Calculated properties

We ran r2SCAN meta-GGA on RbKTe (P4/nmm) and found that its computed electronic band gap is 2.3 eV. We ran GGA-PBEsol on Rb3K3Hg3Te2Se (Imm2) (P = 3 GPa) and found that its computed electronic band gap is 1.9 eV. When MgSc2GeO6 (P-3m1) (+0.8% biaxial strain in the (0001) plane) is calculated with M05-2X, the computed electronic band gap is 3.7 eV. We ran AM05 on TeSeO6 (R-3) (uniaxial ε_[0001] = +2.4%, ε_⊥ = 0) and found that its computed electronic band gap is 0.9 eV. When Ba2CdBi2 (Cmc2_1) is calculated with DFT-LDA, the computed electronic band gap is 0.0 eV. We ran MS-PBEl on ZnZr3 (P-6m2) and found that its computed electronic band gap is 0.0 eV. When Ca3PbF8 (Pm-3m) is calculated with HSE06 hybrid DFT, the computed electronic band gap is 6.5 eV. We ran evGW0@PBEsol on ZnSe (P4_2/mnm) and found that its computed electronic band gap is 2.7 eV. In the lab, ZnSe (F-43m) shows a band gap of 2.8 eV (bulk).